{"compound": "In₃AlAs₂Sb₂", "space_group": "Fmm2", "method": "DFT (PBEsol)", "calculated energy gap between occupied and unoccupied states [eV]": 0.000}